{"compound": "α-Ti2Se (100)/fcc Cu (110) junction, lattice match 3", "method": "r2SCAN+rVV10", "work of separation (WoS) [J/m^2]": 2.82, "closest atomic contact across the interface [Å]": 2.24, "contact potential difference Φ(film) − Φ(substrate) [eV]": -0.829}
{"compound": "Ag(001) on ZrO2(001) (baddeleyite structure)", "method": "r2SCAN+rVV10", "interfacial distance [Å]": 2.00}
{"compound": "scheelite-type CaZnF4 (101) with a cubic CdTe (110) overlayer", "method": "r2SCAN+rVV10 with HSE06 band edges", "valence band lineup (film measured from the substrate) [eV]": 4.85, "conduction band lineup (film measured from the substrate) [eV]": -1.68}
{"compound": "bcc Nb (100)/orthorhombic AlInN2 (010) [wurtzite (10-10)] interface", "method": "r2SCAN+rVV10 with HSE06 band edges", "remark": "this method failed a lab check: a barrier's change between two metals on one substrate", "φ_Bn [eV]": 0.248, "φ_Bp [eV]": 2.27}